Computed values

Task: estimate the PBEsol+DMFT result for Y2V2O7 (#227) (at p = 4.5 GPa).
Answer: max. long-lived d moment (PM state) 0.978 Bohr magnetons and largest instantaneous d-electron local moment 1.520 Bohr magnetons

Task: estimate the PBEsol+DMFT result for LaMnSiN (#129) (uniaxially strained by -3.6% along [001], zero transverse strain).
Answer: max. long-lived d moment (PM state) 1.355 Bohr magnetons, largest instantaneous d-electron local moment 2.286 Bohr magnetons and mass enhancement factor 3.483

Task: estimate the PBEsol+DMFT result for AuCu2GaS4 (#121) (-2% biaxial strain parallel to (001)).
Answer: max. long-lived d moment (PM state) 0.018 Bohr magnetons, largest instantaneous d-electron local moment 0.418 Bohr magnetons and mass enhancement factor 1.007

Task: estimate the PBEsol+DMFT result for Ru5Co (#65).
Answer: max. long-lived d moment (PM state) 0.276 Bohr magnetons, largest instantaneous d-electron local moment 1.584 Bohr magnetons and mass enhancement factor 1.301

Q: What does PBEsol+DMFT give for MoFeIrSn (#160)?
A: The max. long-lived d moment (PM state) is 2.444 Bohr magnetons, the largest instantaneous d-electron local moment is 2.694 Bohr magnetons and the mass enhancement factor is 2.076.

Q: What does PBEsol+DMFT give for BaRuPF (#129) (-1% [100] uniaxial strain)?
A: The max. long-lived d moment (PM state) is 0.029 Bohr magnetons, the largest instantaneous d-electron local moment is 1.423 Bohr magnetons and the mass enhancement factor is 1.099.

Q: What does PBEsol+DMFT give for AgCu4CoSn2 (#25) (+2% biaxial strain parallel to (010))?
A: The max. long-lived d moment (PM state) is 1.013 Bohr magnetons, the largest instantaneous d-electron local moment is 1.619 Bohr magnetons and the mass enhancement factor is 2.213.

Q: What does PBEsol+DMFT give for HfV2SSe5 (P3m1)?
A: The max. long-lived d moment (PM state) is 0.995 Bohr magnetons, the largest instantaneous d-electron local moment is 1.984 Bohr magnetons and the mass enhancement factor is 1.852.

Task: estimate the PBEsol+DMFT result for MnCo2In (#225) (in the unit cell of MnCo2Al).
Answer: max. long-lived d moment (PM state) 3.209 Bohr magnetons and largest instantaneous d-electron local moment 3.432 Bohr magnetons

Task: estimate the PBEsol+DMFT result for MnGa2S4 (P-3m1) (remark: not the ground state).
Answer: max. long-lived d moment (PM state) 4.526 Bohr magnetons and largest instantaneous d-electron local moment 4.568 Bohr magnetons

Q: What does PBEsol+DMFT give for NiZrGeAs (#129) (at p = 8 GPa)?
A: The max. long-lived d moment (PM state) is 0.133 Bohr magnetons, the largest instantaneous d-electron local moment is 0.969 Bohr magnetons and the mass enhancement factor is 1.228.

Task: estimate the PBEsol+DMFT result for ZrTaNi2Ge4 (#99) ([001], [100] shear strain component = +3.6%).
Answer: max. long-lived d moment (PM state) 0.150 Bohr magnetons, largest instantaneous d-electron local moment 1.003 Bohr magnetons and mass enhancement factor 1.236